We ran HSE06 on r²SCAN geometries on Mg on Si's site at the 90° Shockley partial in silicon (space group #227) (Burgers vector 1/6⟨112⟩, line along ⟨110⟩, glide plane (111), core structure: glide set, with the double-period reconstruction, one defect per 15.4 Å of line) (remark: not checked against measurements) and found that its stable q (core site, EF − EV = Eg/2) is 0.00 e, its thermodynamically stable defect charge state in bulk, midgap Fermi level is -1 e, its Fermi level above the bulk VBM at which the defect at the core changes between charge states +1 and 0 is 0.15 eV, its Fermi level above the bulk VBM at which the defect at the core changes between charge states 0 and -1 is 0.75 eV, its Fermi level above the bulk VBM at which the defect at the core changes between charge states -1 and -2 is 0.80 eV and its +1/0 charge-state transition energy in the bulk crystal, away from the dislocation, referenced to the bulk valence band edge is 0.24 eV.

When an O atom (bonded to 1 In and 3 Zn; 2.84 Å from the defect) at an O vacancy (charge 0; the missing O was bonded to 1 Ga and 2 Zn; nearest metals Ga at 1.4 Å, Zn at 1.6 Å, Zn at 2.4 Å, Zn at 3.2 Å and In at 3.5 Å) in low-density amorphous InGaZnO₄ (5.24 g/cm³) is calculated with HSE06 on r²SCAN geometries (remark: such values missed their lab check; a learned potential made the glass), the C_Q (e²qQ/h) of ¹⁷O is -2.39 MHz.

We ran r²SCAN on Cu interstitial in hydrogenated amorphous silicon carbonitride (a-SiCN:H, 21 at.% H) (q = -1, ensemble mean over amorphous models, lowest-energy site in each) (remark: the glass is a bond-switching model; the guest binds to a flaw of the glass in some cells) and found that its q_Bader(Cu) is 0.16 e and its total spin moment of the cell is 0 Bohr magnetons.

We ran scalar-relativistic PBE0 on an isolated pair of neutral Os and Pb atoms (lowest electronic state found, relative to the separate atoms) (remark: not checked against measurements; lacks spin-orbit coupling, which matters here) and found that its E_int at R = 1.2 Å is 150.4 eV, its E_int at R = 1.3 Å is 97.89 eV, its E_int at R = 1.4 Å is 63.75 eV, its E_int at R = 1.5 Å is 41.48 eV, its E_int at R = 1.6 Å is 26.88 eV and its E_int at R = 1.8 Å is 9.598 eV.

We ran r²SCAN ΔSCF on r²SCAN+rVV10 geometries on a C atom (bonded to H, O and 2 C) of intact adsorbed AlMe2(OiPr) on TiSi₂(001) (Strukturbericht C54, clean surface) (coverage = 0.64/nm2) (remark: not checked against measurements; the thin slab distorts; the surface is metastable, as it has a lower form; a bond of the surface opens) and found that its core-level C 1s binding-energy shift (relative to C bonded to H, O and 2 C in gaseous AlMe2(OiPr), after adding the adsorbate-free surface's work function) is -1.18 eV, its initial-state part of the C 1s shift (relative to C bonded to H, O and 2 C in gaseous AlMe2(OiPr), after adding the adsorbate-free surface's work function) is 0.75 eV and its final-state (screening) part of the C 1s shift (relative to C bonded to H, O and 2 C in gaseous AlMe2(OiPr), after adding the adsorbate-free surface's work function) is -1.93 eV.

When an inhibitor layer of pyridine (bound by pyridine → pyridine*) on pristine Ru(0001) (grafting density 0.6 molecules/nm², 1.57 nm² simulation cell) is calculated with transition-state theory on rev-vdW-DF2//r²SCAN+rVV10 (remark: r2SCAN+rVV10 missed its lab check on layers' densities and losses), the log10(k_des/s⁻¹) for molecular desorption at 150 °C is -11.3, the log10(k_des/s⁻¹) for molecular desorption at 250 °C is -5.7, the log10(k_des/s⁻¹) for molecular desorption at 350 °C is -1.9 and the log10(k_des/s⁻¹) for molecular desorption at 450 °C is 0.8.

When Nb3Au2 (space group I4/mmm) (r2SCAN structure) is calculated with r²SCAN + SOC, the average Fermi velocity is 4.33 ×10⁵ m/s.

We ran HSE06 on r²SCAN geometries on an O atom (neighbours Ga at 1.97 Å (which has 5 O), Zn at 1.97 Å (4 O), In at 2.07 Å (4 O), In at 2.56 Å (4 O); 2.75 Å from the defect) at an O vacancy (charge +1; the missing O was bonded to 3 In and 1 Zn; nearest metals Zn at 1.9 Å, In at 2.0 Å, In at 2.4 Å, In at 2.7 Å and Zn at 3.5 Å) in amorphous mixed oxide of indium, gallium and zinc in the atomic proportions 2:1:1 (remark: a learned potential made the glass; this form is never the stable one in HSE06) and found that its s contribution to the local spin moment in the PAW sphere is 0.006 electrons and its on-site p spin magnetisation within the PAW radius is 0.067 electrons.